Computed values

We ran optB88-vdW//r2SCAN+rVV10 on the reaction [C5H14NSi]* + Ti(NMe2)4 → NMe2* + [C5H14NSi]Ti(NMe2)3* (Ti(NMe2)4 = tetrakis(dimethylamido)titanium) at a full inhibitor layer of (dimethylamino)trimethylsilane (bound by SiMe3(NMe2) → SiC5H14N* + ½ H2; 1.9 per nm²) on Ru (0001), bare (supercell area of 1.57 nm²) (remark: not checked against measurements) and found that its ΔE$_r$ for forming the adsorbed products from the non-interacting reactants is -0.04 eV.
When the reaction Ta((CH3)3CN)* → TaN* + CH3C(CH3)CH3* on N-terminated ε-TaN(10-11) is calculated with optB88-vdW//rev-vdW-DF2 (remark: this method puts whole depositions too far uphill), the energy change of the surface reaction, each species adsorbed on its own is -0.74 eV.
When the reaction Mo(PhMe)2* → Mo(cyclo[C(CH2)CHCHCHCHCH])(PhMe)* + H* on Mo(110) is calculated with RPBE//rev-vdW-DF2 (remark: this method puts whole depositions too far uphill), the energy change of the surface reaction, each species adsorbed on its own is -2.07 eV.
We ran r2SCAN+rVV10 on the reaction Cl* + H* → HCl(g) (recombinative desorption) at the two atoms of one dimer (Si-Cl and Si-H) on otherwise H-covered Si(001)-2×1, calculated in a cell of four dimers (surface supercell of 1.18 nm²) (remark: not checked against measurements) and found that its ΔE$_{rxn}$ (separated products) is 3.07 eV.
We ran r2SCAN+rVV10//rev-vdW-DF2 on the reaction O2* → 2 O* on Ir(111) precovered with 1.9 (EtCp) per nm² (1.61 nm² cell) (remark: not checked against measurements) and found that its energy change of the surface reaction, each species adsorbed on its own is -2.55 eV.
When the reaction [CH2O3S]H* + RuO4 → [CH2O3S]ORuO2(OH)* at a full inhibitor layer of methanesulfonic acid (bound by MeSO3H → CH3SO3* + ½ H2; 5.4 per nm²) on bare Cu(111) (1.48 nm² cell) is calculated with rev-vdW-DF2//r2SCAN+rVV10 (remark: not checked against measurements; the reference layer relaxed to a lower form), the ΔE$_r$ for forming the adsorbed products from the non-interacting reactants is -0.86 eV.
When the reaction [C4H9S]* + HfCl4 → Cl* + [C4H9S]HfCl3 at a full inhibitor layer of butanethiol (bound by BuSH → C4H9S* + ½ H2; 5.6 per nm²), less one molecule per cell, on bare TiN(100) (1.78 nm² cell) is calculated with optB88-vdW//r2SCAN+rVV10 (remark: not checked against measurements; in the adsorbed product the ligand only bridges to the surface; other bonds change too; the reference layer relaxed to a lower form), the ΔE$_r$ for forming the adsorbed products from the non-interacting reactants is 0.12 eV.
When the reaction CH$_3$C(CH$_2$)CH$_3$* + O* → CH$_3$C(CH$_2$)CH$_2$* + OH* on the W(110) surface is calculated with rev-vdW-DF2 (remark: not checked against measurements), the energy change of the surface reaction, each species adsorbed on its own is 0.39 eV.